At the r2SCAN level, rock salt ZnO with Li on 4.17% of the cation sites and compensating vacancies on 2.08% of the O sites (stress-free, one quasi-random Zn46Li2O47 cell) (remark: not checked against measurements) shows a lattice constant a of 4.262 Å. At the LDA level, h-BN-like ZnO with 8.33% Mn substitution on the cation sublattice, layers constrained to be planar (0 GPa, Zn44Mn4O48 quasirandom supercell, single configuration) (remark: not checked against measurements) shows a lattice constant a of 3.383 Å and a lattice constant c of 4.424 Å.